Calculated properties

With DFT (r2SCAN), we obtain for Ti₄SnC₂Bi in No. 187 a density of electronic states at εF of 0.58 per eV per atom.